Simulation summary

The band of the antisymmetric deformation of CH3 bonded to C (mixed with the scissor of CH2 bonded to C and N; 3 modes per cell) at the reacting site after the step O-H* + (O)2Hf(NEtMe)2* → (O)3Hf(NEtMe)* + HNEtMe (earlier: Hf(NEtMe)4 binds at O-H and loses NEtMe as HNEtMe, then the grafted group loses NEtMe as HNEtMe to another O-H) on amorphous SiO2 with 4.1 OH per nm² (1.5 nm² cell) was studied in r2SCAN+rVV10 (remark: such values missed their lab check in r2SCAN+rVV10; one small patch, and a learned potential made the glass; the product may have lower forms), where its intensity-weighted centroid of the harmonic frequencies equals 1484 cm^-1 and its ν̃_harm with H replaced by ²H equals 1067 cm^-1.